* Rh(C2H4)2Cp adsorbed on Rh(211) precovered with 7.9 O per nm², 1.78 nm² of surface per periodic cell: optB88-vdW//rev-vdW-DF2 (remark: the same calculation in rev-vdW-DF2 missed its lab check on clean surfaces) formation energy (against Rh(C2H4)2Cp(g)) -1.06 eV, weakening of adsorption relative to the clean surface (positive if weaker) 1.85 eV